{"compound": "Hg6SSe5", "space_group": "#8", "system": "V(Se)× (site 4 of 5), 24-atom host supercell", "method": "DFT-HSE06", "computed maximum bandgap in the neighbourhood of the Fermi energy [eV]": 0.619, "computed E_LUMO − E_HOMO [eV]": 0.619}
{"compound": "K2NiF4-type Ca2SiO4", "system": "vanadium-for-calcium substitution, 1/10 substitution", "method": "DFT-PBEsol", "computed E_LUMO − E_HOMO [eV]": 1.188}
{"compound": "ordered Zr0.5Ti0.5As (11-20)", "space_group": "#164", "system": "3.7 Å thick film", "method": "DFT (LDA)", "remark": "doubtful: it includes the strain energy of another functional's geometry", "surface energy γ [J/m²]": 1.33}
{"compound": "Cd2AlIn3O8", "space_group": "R-3m", "method": "DFT-r2SCAN", "E_form [eV/atom]": -1.92}
{"compound": "Pt5Ni", "space_group": "P-62m", "system": "(10-10) surface, 12.2 Å film", "method": "DFT-HSE06", "computed energy band gap [eV]": 0.00}
{"compound": "Co2N", "space_group": "P-31m", "system": "(11-20) surface, 4.6 Å film", "method": "DFT-PBEsol", "density of electronic states g(E) within roughly 0.2 eV on either side of the Fermi level [states/eV per atom]": 1.323, "near-E_F spin polarization [%]": -44.54, "maximum site-projected spin moment [Bohr magnetons]": 0.954}
{"compound": "HfGeO4", "space_group": "#88", "method": "DFT (LDA)", "computed maximum bandgap in the neighbourhood of the Fermi energy [eV]": 4.181, "computed E_LUMO − E_HOMO [eV]": 4.181}
{"compound": "AuAsTe (001)", "space_group": "#12", "system": "13.1 Å thick film", "method": "DFT-PBEsol", "E_vac − E_F [eV]": 4.54}